Computed values

When rutile GeO2 (P42/mnm) with Nb on 2.08% of the Ge sites (7.5×10²⁰ cm⁻³) (periodic array of neutral dopants, at the undoped r2SCAN lattice, site symmetry mmm) is calculated with r2SCAN (remark: not checked against measurements), the interatomic distance from Nb averaged over its first nearest neighbors (1NN) is 1.999 angstrom, the smallest first-neighbour distance around niobium is 1.988 angstrom, the longest Nb nearest-neighbor bond length is 2.005 angstrom, the distance of Nb from the ideal lattice position is 0.00 angstrom, the M_tot per dopant is 0.99 μ_B and the mean undoped-host bond length at the substitution site is 1.888 angstrom.